Computed values

We ran HSE06 on LuZnPO in R-3m and found that its calculated band gap is 1.77 eV.